Simulation summary

Task: estimate the transition-state theory on r²SCAN+rVV10 result for the reaction O-H* + MoO2Cl2 → O-MoO2Cl* + HCl at a full inhibitor layer of acetic acid (bound by AcOH + OH* → C2H3O2* + H2O; 3.4 per nm²), less one molecule per cell, on a-SiO2 slab with 4.1 surface OH per nm² (A = 1.45 nm², P = 10 Pa) (remark: not checked against measurements; one patch of a glass that a learned potential made; the separated products may be too high; the slab has a lower form; with estimated vibrations).
Answer: Arrhenius activation energy for desorption of the gaseous product at 400 °C 0.39 eV, log₁₀ of the Arrhenius prefactor for desorption of the gaseous reaction product, in s⁻¹, at 400 °C 15.4 and log10(k_des/s⁻¹) of the gaseous product at 400 °C 12.5

Task: estimate the transition-state theory on rev-vdW-DF2//r²SCAN+rVV10 result for the reaction O-H* + GaMe3 → O-GaMe2* + CH4 (GaMe3 = trimethylgallium) on amorphous HfO2 with 6.7 OH per nm² (1.19 nm² cell, gas at 10 Pa) (remark: not checked against measurements; one patch of a glass that a learned potential made).
Answer: Arrhenius activation energy for desorption of the gaseous product at 250 °C 0.08 eV and log10(k_des/s⁻¹) of the gaseous product at 250 °C 11.9